{"formula": "GaBC", "sg": "P-6m2, no. 187", "xc": "DFT-PBEsol", "electronic DOS in a window of about ±0.2 eV centered on the Fermi energy [states/eV per atom]": 0.266, "Fermi velocity averaged over the Fermi surface [10⁵ m/s]": 7.556}
{"formula": "BaCuRuAs2", "sg": "I-4m2", "case": "+1% uniaxial strain along [001]", "xc": "DFT-r2SCAN", "electronic DOS in a window of about ±0.2 eV centered on the Fermi energy [states/eV per atom]": 0.678, "strain energy [meV/atom]": 0.376, "uniaxial stress (tension positive) [GPa]": 0.532}
{"formula": "CrScH2", "sg": "Pmmm, no. 47", "case": "at the lattice parameters of ScVH2", "xc": "DFT (LDA)", "electronic DOS in a window of about ±0.2 eV centered on the Fermi energy [states/eV per atom]": 0.621, "Fermi velocity averaged over the Fermi surface [10⁵ m/s]": 2.727, "spin polarization P close to the Fermi level [%]": 2.25, "largest on-site spin moment [Bohr magnetons]": 2.408}
{"formula": "Nb2C", "sg": "P-3m1", "xc": "DFT-PBE", "electronic DOS in a window of about ±0.2 eV centered on the Fermi energy [states/eV per atom]": 0.459, "Fermi velocity averaged over the Fermi surface [10⁵ m/s]": 2.867}
{"formula": "YSbSe3", "sg": "Immm", "xc": "DFT-PBE", "remark": "doubtful", "electronic DOS in a window of about ±0.2 eV centered on the Fermi energy [states/eV per atom]": 0.318}
{"formula": "Pt4SiGe3", "sg": "Pm, no. 6", "case": "+1% (010) biaxial strain, out-of-plane dimension fixed", "xc": "DFT-PBEsol", "electronic DOS in a window of about ±0.2 eV centered on the Fermi energy [states/eV per atom]": 0.253, "strain energy [meV/atom]": 3.298, "⟨σ_∥⟩ (tension positive) [GPa]": 3.473}
{"formula": "CdI2-type iron(II) bromide", "sg": "P-3m1, no. 164", "xc": "rev-vdW-DF2", "electronic DOS in a window of about ±0.2 eV centered on the Fermi energy [states/eV per atom]": 0.944, "Fermi velocity averaged over the Fermi surface [10⁵ m/s]": 1.233, "spin polarization P close to the Fermi level [%]": -100, "largest on-site spin moment [Bohr magnetons]": 3.452, "measured": "ordered moment = 4.4 μB (CdI2 type, for Fe, extrapolated to 0 K)"}
{"formula": "SnSi4C2Ge3", "sg": "Cm", "case": "+1% biaxial strain in the (001) plane", "xc": "GFN1-xTB (tight binding)", "electronic DOS in a window of about ±0.2 eV centered on the Fermi energy [states/eV per atom]": 0.044, "strain energy [meV/atom]": 1.869, "⟨σ_∥⟩ (tension positive) [GPa]": 1.674}